DFT results

| compound | symmetry | theory | remark | hole mass (harmonic mean over directions) [m_e] |
|---|---|---|---|---|
| MgGeTe2 | R-3m, #166 | WC | - | 0.642 |
| Na5PS | P4/mmm, #123 | r²SCAN | doubtful | 0.776 |
| Ba3SrMg2P4 | Cm, #8 | LDA | - | 0.493 |
| ZrRhAs | F-43m | r²SCAN | - | 0.334 |